Calculated properties

Q: What does r2SCAN ΔSCF on HSE06 geometries give for an O atom (bonded to 2 Si at 1.62 to 1.66 Å with an angle of 118°; 5.2 Å from the defect's centre; 1.2 Å into the amorphous SiO2 from the interface) at an O vacancy (charge -1; spin moment 1 μB; 2.5 Å into the monoclinic HfO2 from the interface) in a stack of monoclinic HfO2(001) on amorphous SiO2 (remark: atoms' shifts narrowly missed their lab check; one small model of the interface; the mean of any spin-split line; includes this model's interface dipole)?
A: The O 1s XPS chemical shift from the mean line inside the monoclinic HfO2 layer of the defect-free stack is 1.09 eV.

Task: estimate the PBEsol ΔSCF on r2SCAN geometries result for an O atom (bonded to 1 H at 0.99 Å, 1 Ti at 2.04 Å and 2 Hf at 2.25 to 2.51 Å; bonded to the added H; 2.2 Å into the monoclinic HfO2(010) from the electrode's outer plane) at interstitial H (2.1 Å into the monoclinic HfO2(010) from the electrode's outer plane) in a stack of monoclinic HfO2(010) between TiN(001) electrodes with 7.5 more O per nm² (remark: atoms' shifts narrowly missed their lab check; one small model of the interface).
Answer: change in the same atom's O 1s binding energy on introducing the defect 1.46 eV, O 1s chemical shift due to initial-state effects, relative to the same atom in the defect-free system 0.67 eV and final-state relaxation contribution to the O 1s BE shift vs. the same atom with no defect 0.79 eV

Q: What does HSE06 ΔSCF on r2SCAN geometries give for an O atom (neighbours Zn at 1.94 Å (which has 5 O), In at 2.08 Å (6 O), In at 2.08 Å (5 O); 3.18 Å from the defect) at an O vacancy holding one H (charge -1; as H on metal; the missing O was bonded to 3 Zn; nearest metals Zn at 1.7 Å, Zn at 1.7 Å, Zn at 2.8 Å, Zn at 3.1 Å and In at 3.1 Å) in amorphous In-Zn oxide (In:Zn = 1:2) (remark: not checked against measurements; a learned potential made the glass; it may ionize in a larger cell; metals trap two of the electrons, and in HSE06 such forms are almost never as stable as charge +1; includes a lasting rearrangement of the glass; without the cell's charged background, about 0.2 eV higher per unit of positive charge)?
A: The ΔE_B(O 1s) with respect to the pristine-film O average is -0.61 eV.

Q: What does r2SCAN ΔSCF give for the O atom (of those within 4 Å) whose 1s level changes most at an O vacancy holding one H (charge +1) in amorphous Ga-Zn oxide (Ga:Zn = 2:1) (remark: not checked against measurements; a learned potential made the glass; without the cell's charged background, about 0.2 eV higher per unit of positive charge; some sites include a lasting rearrangement of the glass)?
A: The O 1s core-level binding energy shift relative to the O average in the defect-free film, averaged over the 4 sites bonded to 1 Ga and 2 Zn is -0.21 eV.

Q: What does HSE06 ΔSCF on r2SCAN geometries give for an O atom (neighbours In at 2.05 Å (which has 5 O), In at 2.06 Å (5 O), In at 2.13 Å (6 O)) in amorphous ternary oxide containing indium and zinc in a mole ratio of 5 to 1 (pristine structure from quench run 3) (remark: not checked against measurements; a learned potential made the glass)?
A: The ΔE_B(O 1s) with respect to the pristine-film O average is -0.31 eV.

Task: estimate the HSE06 ΔSCF on r2SCAN geometries result for the Ga–vacancy complex (Ga_Al–V_O) in α-Al2O3 (charge -2, atom: O with 3 Al at 1.82 to 1.90 Å and 1 Ga at 2.15 Å, 1.9 Å from the defect) (remark: such values missed their lab check).
Answer: O 1s core-level binding energy shift from the defect-free crystal -1.42 eV

Q: What does PBEsol ΔSCF on HSE06 geometries give for an added O atom (bonded to 4 Ga at 2.00 to 2.09 Å; 1.3 Å into the GaN from the interface at the Ga face (0001) of GaN) at an N vacancy with added O (charge +1; 1.3 Å into the GaN from the interface at the Ga face (0001) of GaN) in a stack of SiO2 on the polar faces of GaN (remark: atoms' shifts narrowly missed their lab check; one small model of the interface; includes this model's interface dipole)?
A: The O 1s binding energy shift relative to the average inside the defect-free amorphous SiO2 is 0.54 eV, the O 1s core-level shift in the initial-state approximation, relative to the average for atoms inside the amorphous SiO2 in the absence of the defect is 2.61 eV and the final-state relaxation component of the oxygen 1s photoemission shift from the average line inside the amorphous SiO2 before the defect is introduced is -2.07 eV.

Task: estimate the HSE06 ΔSCF on r2SCAN+rVV10 geometries result for an O atom (in C4H10GaO3; bonded to O and C) of the adsorbed product of the step O-GaEt2* + O3 → O-GaEt(OOOEt)* (earlier: GaEt3 binds at O-H and loses Et as C2H6) on low-cristobalite SiO2 (101) facet terminated by single silanols at 4.9/nm² (areal coverage of 0.61 per square nanometer) (remark: not checked against measurements; the product may have lower forms).
Answer: BE(O 1s) − BE(O 1s, O bonded to O in O3 gas) -2.96 eV

Task: estimate the r2SCAN ΔSCF result for the C–O complex (C_P–O_P) in zinc-blende InP in F-43m (charge 0, atom: O with 3 In at 2.21 Å, part of the defect) (remark: such values missed their lab check; one k-point can split like atoms by about 0.3 eV).
Answer: O 1s core-level shift with respect to O_P in the +1 charge state -0.65 eV, initial-state term of ΔE_B(O 1s) (reference: O on the P site, defect charge +1) -0.87 eV and final-state contribution to the O 1s core-level shift relative to O on the P site in charge state +1 0.22 eV

Task: estimate the HSE06 ΔSCF on r2SCAN geometries result for an O atom (of a hydroxyl; neighbours Ga at 1.92 Å (which has 5 O), Ga at 1.94 Å (4 O); H at 0.988 Å; 0.99 Å from the defect) at an O vacancy holding two H (charge +2; as one H on metal and a hydroxyl; the missing O was bonded to 3 Ga; nearest metals Ga at 1.9 Å, Ga at 2.0 Å, Ga at 2.1 Å, Zn at 3.0 Å and Ga at 3.1 Å) in amorphous ternary oxide containing gallium and zinc in a mole ratio of 5 to 1 (remark: a learned potential made the glass; without the cell's charged background, about 0.2 eV higher per unit of positive charge).
Answer: ΔE_B(O 1s) with respect to the pristine-film O average 1.18 eV

Task: estimate the r2SCAN ΔSCF result for an O atom (neighbours Zn at 1.90 Å (which has 3 O), Zn at 1.92 Å (3 O), Zn at 1.98 Å (4 O), Zn at 2.01 Å (4 O); 3.5 Å from the defect) at an O vacancy holding one H (charge +1; as H on metal; the missing O was bonded to 1 In and 3 Zn; nearest metals In at 2.0 Å, Zn at 2.1 Å, Zn at 2.3 Å, Zn at 3.1 Å and Zn at 3.2 Å) in amorphous ternary oxide containing indium and zinc in a mole ratio of 1 to 5 (remark: not checked against measurements; a learned potential made the glass; without the cell's charged background, about 0.2 eV higher per unit of positive charge).
Answer: ΔE_B(O 1s) with respect to the pristine-film O average 0.59 eV

Q: What does HSE06 ΔSCF give for an O atom (bonded to 2 Ge at 1.77 Å with an angle of 125°; 3.9 Å from the defect's centre; 5.0 Å into the amorphous GeO2 from the interface) at a Ge dangling bond (backed by three O) (charge 0; spin moment 1 μB; 3.6 Å into the amorphous GeO2 from the interface) in a stack of GeO2 on Ge(001) (remark: atoms' shifts narrowly missed their lab check; one small model of the interface; the mean of any spin-split line)?
A: The O 1s binding energy shift relative to the average inside the defect-free amorphous GeO2 is 0.00 eV.

Q: What does PBEsol ΔSCF on HSE06 geometries give for an O atom (bonded to 1 Si at 1.61 Å and 1 Zr at 1.97 Å with an angle of 125°; 5.1 Å from the defect's centre; 2.2 Å into the amorphous SiO2 from the SiO2/Hf0.5Zr0.5O2 interface nearest the channel's lower face) at interstitial H (charge -1; 1.8 Å into the amorphous SiO2 from the SiO2/Hf0.5Zr0.5O2 interface nearest the channel's lower face) in a stack of Hf0.5Zr0.5O2/SiO2 bilayer on (001) silicon (remark: atoms' shifts narrowly missed their lab check; one small model of the interface)?
A: The O 1s core-level shift (CLS) referenced to the mean binding energy within the a-SiO2 on the channel's upper side in the absence of the defect is -1.76 eV, the initial-state contribution to the O 1s core-level shift, referenced to the mean line in the defect-free amorphous SiO2 on the channel's upper face is -1.04 eV and the final-state contribution to the O 1s core-level shift, referenced to the mean line in the defect-free amorphous SiO2 on the channel's upper face is -0.72 eV.

Task: estimate the LAK ΔSCF on r2SCAN geometries result for an O atom (bonded to 1 Ti at 2.04 Å, 2 Hf at 2.12 to 2.20 Å and 1 La at 2.51 Å; bonded to the added La; 2.1 Å into the amorphous HfO2 from the electrode's outer plane) at La on Hf's site (2.7 Å into the amorphous HfO2 from the electrode's outer plane) in a stack of amorphous HfO2 sandwiched between Ti3AlC(001) electrodes (remark: atoms' shifts narrowly missed their lab check; one small model of the interface; the stack's own moments are left out).
Answer: change in the same atom's O 1s binding energy on introducing the defect -0.34 eV

Q: What does LAK ΔSCF on r2SCAN geometries give for an O atom (neighbours Ga at 1.82 Å (which has 4 O), Zn at 2.01 Å (4 O), In at 2.28 Å (5 O), In at 2.46 Å (6 O); 3.28 Å from the defect) at an O vacancy (charge +2; the missing O was bonded to 3 In; nearest metals In at 2.3 Å, In at 2.4 Å, In at 2.5 Å, Zn at 3.2 Å and In at 3.4 Å) in amorphous mixed oxide of indium, gallium and zinc in the atomic proportions 2:1:2 (remark: not checked against measurements; a learned potential made the glass; includes a lasting rearrangement of the glass; without the cell's charged background, about 0.2 eV higher per unit of positive charge)?
A: The ΔE_B(O 1s) with respect to the pristine-film O average is 0.39 eV.

Task: estimate the r2SCAN ΔSCF result for the O atom (of those within 4 Å) whose 1s level changes most at interstitial H (charge -1) in amorphous mixed oxide of indium, gallium and zinc in the atomic proportions 10:1:1 (remark: not checked against measurements; a learned potential made the glass; without the cell's charged background, about 0.2 eV higher per unit of positive charge; some sites aren't minima in HSE06; some sites include a lasting rearrangement of the glass; most sites probably have a lower form).
Answer: site-averaged O 1s CLS (28 sites, site BE minus mean O BE in the defect-free film) -0.12 eV, minimum ΔE_B(O 1s) over 28 sites, referenced to the mean for O in the defect-free film -0.83 eV, shift in O 1s core-electron binding energy (ΔCEBE) from the O average of the film without defects, maximum of 28 sites 0.77 eV, average O 1s chemical shift for oxygen bonded to 3 In (10 sites, relative to the mean oxygen binding energy in the defect-free film) -0.51 eV, O 1s core-level binding energy shift relative to the O average in the defect-free film, averaged over the 6 sites bonded to 3 In and 1 Ga 0.24 eV and average O 1s chemical shift for oxygen bonded to 4 In (4 sites, relative to the mean oxygen binding energy in the defect-free film) 0.19 eV

Q: What does r2SCAN ΔSCF on HSE06 geometries give for an O atom (bonded to 2 Si at 1.64 to 1.67 Å with an angle of 141°; 2.6 Å from the defect's centre; 0.4 Å into the Si from the interface) at a Si vacancy (charge -1; spin moment 1 μB; 2.9 Å into the Si from the interface) in a stack of SiO2/Si(110) interface (remark: atoms' shifts narrowly missed their lab check; one small model of the interface; the mean of any spin-split line)?
A: The change in the same atom's O 1s binding energy on introducing the defect is -0.27 eV.

Q: What does LAK ΔSCF on r2SCAN geometries give for a hydroxyl's O at interstitial H (charge -1; with two electrons trapped on metals) in amorphous mixed oxide of indium, gallium and zinc in the atomic proportions 2:1:1 (remark: a learned potential made the glass; without the cell's charged background, about 0.2 eV higher per unit of positive charge; most sites may ionize in a larger cell; some sites aren't minima in HSE06; most sites include a lasting rearrangement of the glass; most sites are probably less stable than at charge +1)?
A: The site-averaged O 1s CLS (33 sites, site BE minus mean O BE in the defect-free film) is 1.22 eV, the minimum ΔE_B(O 1s) over 33 sites, referenced to the mean for O in the defect-free film is 0.14 eV, the shift in O 1s core-electron binding energy (ΔCEBE) from the O average of the film without defects, maximum of 33 sites is 2.59 eV and the O 1s core-level binding energy shift relative to the O average in the defect-free film, averaged over the 6 sites bonded to 2 In and 1 Zn is 1.29 eV.

Q: What does r2SCAN ΔSCF give for an O atom (neighbours Ga at 1.84 Å (which has 4 O), Ga at 1.86 Å (4 O), In at 2.24 Å (5 O); 2.74 Å from the defect) at an O vacancy holding one H (charge +1; as H on metal; the missing O was bonded to 2 In and 1 Ga; nearest metals In at 1.9 Å, In at 2.1 Å, Ga at 2.8 Å, Zn at 3.3 Å and Ga at 3.4 Å) in amorphous mixed oxide of indium, gallium and zinc in the atomic proportions 1:3:2 (remark: not checked against measurements; a learned potential made the glass; without the cell's charged background, about 0.2 eV higher per unit of positive charge)?
A: The ΔE_B(O 1s) with respect to the pristine-film O average is 0.42 eV.

Task: estimate the LAK ΔSCF on r2SCAN geometries result for an O atom (neighbours Ga at 1.85 Å (which has 4 O), Zn at 2.01 Å (3 O), Zn at 2.07 Å (5 O), Ga at 2.13 Å (5 O); 2.76 Å from the defect) at an O vacancy (charge 0; the missing O was bonded to 1 Ga and 3 Zn; nearest metals Zn at 1.7 Å, Zn at 1.7 Å, Zn at 1.9 Å, Ga at 2.1 Å and Ga at 3.3 Å) in amorphous mixed oxide of indium, gallium and zinc in the atomic proportions 1:3:6 (remark: not checked against measurements; a learned potential made the glass).
Answer: ΔE_B(O 1s) with respect to the pristine-film O average 0.03 eV

Q: What does r2SCAN ΔSCF give for an O atom (neighbours Zn at 2.02 Å (which has 4 O), In at 2.10 Å (5 O), In at 2.25 Å (6 O), In at 2.28 Å (6 O); 2.65 Å from the defect) at an O vacancy holding one H (charge +1; as H on metal; the missing O was bonded to 3 In and 1 Zn; nearest metals In at 2.0 Å, Zn at 2.2 Å, In at 2.2 Å, In at 2.7 Å and Zn at 3.3 Å) in amorphous ternary oxide containing indium and zinc in a mole ratio of 2 to 1 (remark: not checked against measurements; a learned potential made the glass; without the cell's charged background, about 0.2 eV higher per unit of positive charge)?
A: The ΔE_B(O 1s) with respect to the pristine-film O average is 0.39 eV.

Task: estimate the HSE06 ΔSCF on r2SCAN geometries result for Mg on Cu's site next to a vacancy of Cu in Cu2O in Pn-3m (charge 0, atom: O with 3 Cu at 1.86 Å and 1 Mg at 2.00 Å, 1.6 Å from the defect) (remark: such values missed their lab check).
Answer: O 1s core-level binding energy shift from the defect-free crystal -0.39 eV

Q: What does r2SCAN ΔSCF on HSE06+D3(BJ) geometries give for an O atom (bonded to 1 H at 0.96 Å and 2 Hf at 2.10 to 2.16 Å; bonded to the added H; 1.1 Å into the amorphous HfO2 from the interface) at Cl on S's site with added H (charge 0; spin moment 2 μB; 0.5 Å into the monolayer MoS2 from the interface) in a stack of a-HfO2/ML-MoS2 (remark: atoms' shifts narrowly missed their lab check; one small model of the interface; the mean of any spin-split line)?
A: The O 1s binding energy shift relative to the average inside the defect-free amorphous HfO2 is 1.65 eV.

Q: What does LAK ΔSCF on r2SCAN geometries give for an O atom (neighbours Zn at 1.92 Å (which has 4 O), Zn at 1.96 Å (4 O), Zn at 2.08 Å (3 O), In at 2.16 Å (6 O); 2.92 Å from the defect) at an O vacancy holding one H (charge -1; as H on metal; the missing O was bonded to 1 In, 1 Ga and 2 Zn; nearest metals Ga at 1.5 Å, Zn at 1.9 Å, In at 2.0 Å, Zn at 2.7 Å and Zn at 2.8 Å) in amorphous mixed oxide of indium, gallium and zinc in the atomic proportions 5:1:6 (remark: not checked against measurements; a learned potential made the glass; it may ionize in a larger cell; metals trap two of the electrons, and in HSE06 such forms are almost never as stable as charge +1; without the cell's charged background, about 0.2 eV higher per unit of positive charge)?
A: The ΔE_B(O 1s) with respect to the pristine-film O average is 0.33 eV.